Q: What does HSE12s+SOC give for the Y₄NbN₅ (1 1 0) surface (I4, tetragonal) (10.6 Å thick layer)?
A: The density of states within about 0.2 eV of the Fermi level is 0.315 states/eV per atom.

Task: estimate the r²SCAN result for In₂O₃ (indium sesquioxide) (C2/m, monoclinic).
Answer: shortest distance between two atoms 2.063 Å